DFT results

Crystal & Symmetry & Functional & low-frequency dielectric constant \\
\hline
Sr6BiAlB6O18 & R-3, #148 & DFT (r2SCAN) & 12 \\